Si, iridium at an interstitial site, charge 0, spin 1/2, about Cs symmetry, nucleus: Si with 4 Si at 2.35 to 2.37 Å, 3.8 Å from the atom with the most spin, mean of 2 alike by DD-PBE0 on HSE06 geometries -> spin density integrated over the atom's Voronoi cell 0.015 electrons
4H-SiC, substitutional aluminum impurity at the silicon site, 4H polytype, charge 0, spin 1/2, on the hexagonal site of Si, about C1 symmetry, nucleus: C with 3 Si at 1.85 to 1.86 Å and 1 Al at 2.01 Å, with the most spin by PBEsol on HSE06 geometries (remark: the cell is far too small for this state; sensitive to the k-mesh) -> spin density integrated over the atom's Voronoi cell 0.069 electrons
monoclinic HfO2 in P21/c, C on O's site next to C on O's site, charge +1, spin 1/2, on the O site with 3 Hf at a mean 2.08 Å and the O site with 3 Hf at a mean 2.08 Å, about C1 symmetry, nucleus: Hf with 6 O at 2.05 to 2.21 Å and 1 C at 2.36 Å, 2.36 Å from the atom with the most spin by r2SCAN on HSE06 geometries -> spin density integrated over the atom's Voronoi cell 0.043 electrons